DFT results

[MACE-MPA-0 (machine-learned potential)] InGa3O6 in R3, Mg substituting for Ga (site 1 of 3), 1 in 12: substitution energy = -0.94 eV
[SevenNet-0 (machine-learned potential)] CdZnO2 in P3m1, P substituting for O (next to 4 Zn), 1 in 16: substitution energy = 3.41 eV
[DFT (LDA)] IrMo3 in Pm-3n, Au at the Ir position, 1 in 8 (remark: doubtful: it includes the strain energy of another functional's geometry): substitution energy = 1.06 eV
[PET-OMat-S (machine-learned potential)] As2Ge3P4Si3, Se at the As position (next to 2 Ge and 1 Si) in a sheet, 1 in 6: substitution energy = -0.06 eV
[PET-OMat-S (machine-learned potential)] GaP6Sb in R3m, Pb at the Ga position, under +2% of biaxial strain in the (0001) plane (on the ordered crystal's own axes), 1 in 4: substitution energy = 0.01 eV
[PET-OMat-S (machine-learned potential)] Ge3SiSn2 in P3m1, Al at the Sn position (next to 3 Ge and 1 Si), 1 in 8: substitution energy = -0.08 eV
[r2SCAN+rVV10] V5S4 in I4/m, Se substituting for S, 1 in 12 (remark: doubtful: it includes the strain energy of another functional's geometry): substitution energy = 0.90 eV
[MACE-MPA-0 (machine-learned potential)] C15 Al2Ca, Pb at the Al position, 1 in 16: substitution energy = 0.48 eV
[r2SCAN+rVV10] Al4Ga3P7 in R3m, Zn at the Ga position (site 3 of 3), 1 in 9 (remark: doubtful: it includes the strain energy of another functional's geometry): substitution energy = 1.22 eV
[DFT-PBEsol] CdCl6Ti, Hf at the Ti position in a sheet, 1 in 4: substitution energy = -1.60 eV
[PET-OMat-S (machine-learned potential)] O7ScSi2Y in C2, Ga at the Si position, 1 in 6: substitution energy = 4.82 eV
[MACE-MPA-0 (machine-learned potential)] NbSe4W in P-6m2, Cl at the Se position (next to 3 Nb), 1 in 16 (remark: doubtful: it includes the strain energy of another functional's geometry): substitution energy = -0.95 eV